Computed values

intermetallic Pd₂AgCuIn (No. 160), neutral antisite Ag on the In sublattice, 35 atoms per supercell, pure elements as reference
functional: PET-OMAD-S (machine-learned potential)
formation energy E_f: -0.25 eV

Ga₅AlAs₃Sb₃ (No. 156), neutral antisite Al on the Sb sublattice (next to 1 Al and 3 Ga), 48 atoms per supercell, pure elements as reference
functional: HSE06
remark: doubtful: it includes the strain energy of another functional's geometry
formation energy E_f: 1.79 eV

intermetallic Ta₃Mo₂ (No. 166), neutral vacant Mo site, supercell of 35 atoms, under tantalum-rich conditions
functional: HSE06
remark: doubtful: it includes the strain energy of another functional's geometry
formation energy E_f: 3.18 eV

intermetallic Mg₃ZrIr₄ (No. 123), neutral antisite Mg on the Ir sublattice, 32 atoms per supercell, pure elements as reference
functional: r2SCAN
formation energy E_f: 0.75 eV

Sc₅CN₄ (No. 87), neutral vacant Sc site (next to 2 C and 4 N), 30 atoms per supercell, pure elements as reference
functional: rev-vdW-DF2
remark: doubtful: it includes the strain energy of another functional's geometry
formation energy E_f: 8.76 eV

intermetallic MgAu₃Cu (No. 15), neutral antisite Au on the Mg sublattice, 30 atoms per supercell, pure elements as reference
functional: r2SCAN
formation energy E_f: 1.34 eV

RbK₃Au₂P₂ (rubidium potassium gold phosphide) (No. 6), neutral vacant Rb site, 32 atoms per supercell, pure elements as reference
functional: PBEsol
formation energy E_f: 1.13 eV

NaBiZr₂O₆ (sodium bismuth zirconium oxide) (No. 12), neutral vacant Zr site, 30 atoms per supercell, pure elements as reference
functional: vdW-DF-C09
remark: doubtful: it includes the strain energy of another functional's geometry
formation energy E_f: 12.36 eV

Cs₃CdCl₅ (cesium cadmium chloride) (No. 140), neutral vacant Cd site, 36 atoms per supercell, pure elements as reference
functional: PET-OMat-S (machine-learned potential)
formation energy E_f: 4.62 eV

MnFeGe (P-62m), neutral Mn vacancy, 27-atom cell, from the pure elements
functional: PBEsol
formation energy E_f: 1.33 eV

intermetallic Ti₂Pt₂Pd (No. 127), neutral vacant Pd site, 30 atoms per supercell, pure elements as reference
functional: PBEsol
formation energy E_f: 2.41 eV

In₂Ga₅Sb₇ (indium gallium antimonide) (No. 1), neutral antisite Ga on the In sublattice (site 1 of 2), 28 atoms per supercell, pure elements as reference
functional: HSE06
remark: doubtful: it includes the strain energy of another functional's geometry
formation energy E_f: -0.08 eV